Simulation summary

Formula; Symmetry; Theory; Atomic volume [Å³ per atom]
Sc3AlN4; C2/m; DFT-PBEsol; 10.6